Simulation summary

AuAg<sub>2</sub>Pt (P4/mmm) by LAK (remark: doubtful: it includes the strain energy of another functional's geometry) -> energy of mixing from PtAg3 and PtAu3 in the Pm-3m structure -49.40 meV/atom